{"compound": "lanthanum scandium aluminum oxide LaScAl2O6", "space_group": "P-3m1", "system": "[11-20] axis strained uniaxially by +1%", "method": "PBE0", "strong-absorption onset (α = 10 μm⁻¹) [eV]": 6.332, "reflectance R at λ = 589 nm [%]": 9.186, "n(589 nm)": 1.870, "optical extinction coefficient at a wavelength of 589 nm": 0.000, "n(193 nm)": 2.329, "optical extinction coefficient at a wavelength of 193 nm": 0.193}
{"compound": "cesium cobalt oxide CsCoO2", "space_group": "Fd-3m", "method": "PBEsol+DMFT", "max. long-lived d moment (PM state) [μB]": 3.614, "largest unscreened (instantaneous) d-shell local moment [μB]": 3.658}
{"compound": "PdNb2S6", "space_group": "C2/m", "system": "at 1.5 GPa", "method": "r2SCAN+D3(BJ)", "a [Å]": 11.51, "lattice constant b [Å]": 3.259, "c-axis lattice parameter [Å]": 9.815, "ρ_calc [g cm⁻³]": 4.805, "average nearest-neighbor distance [Å]": 2.393, "smallest first-neighbour distance of sulfur [Å]": 2.321}
{"compound": "Sn8S4SeTe3", "space_group": "C2/m", "system": "-1% uniaxial strain along [001]", "method": "DFT (r2SCAN)", "average volume per atom [Å³ per atom]": 27.5}
{"compound": "copper cobalt chloride Cu2CoCl4", "space_group": "I-42m", "method": "DFT (PBEsol)", "formation energy per atom [eV/atom]": -0.50}
{"compound": "C16H30Si2", "space_group": "P-1", "system": "pressure: 1.5 GPa", "method": "r2SCAN+D4", "remark": "doubtful", "electron effective mass m* [m_e]": 4.19}
{"compound": "Pb3GeSe4", "space_group": "R-3m", "method": "GFN1-xTB (tight binding)", "remark": "without LO-TO splitting", "ω_max(Γ) [cm^-1]": 191}
{"compound": "Ba2GaO3Br", "space_group": "P4/nmm", "system": "at 6 GPa", "method": "hybrid DFT (HSE06)", "theoretical E_gap [eV]": 3.71}
{"compound": "Hf-Ir-Cu compound HfIrCu", "space_group": "Cmcm", "method": "r2SCAN+rVV10", "average volume per atom [Å³ per atom]": 15.9}
{"compound": "hafnium iron boride HfFe2B2", "space_group": "I4/mmm", "system": "+0.75% equibiaxial strain in (001)", "method": "PBEsol+DMFT", "theoretical E_gap [eV]": 0.00}
{"compound": "yttrium carbide Y3C2", "space_group": "R-3m", "method": "DFT (r2SCAN)", "average volume per atom [Å³ per atom]": 21.5}
{"compound": "lutetium scandate", "space_group": "R3m", "method": "DFT (PBEsol)", "Debye temperature from elastic constants [K]": 429.6}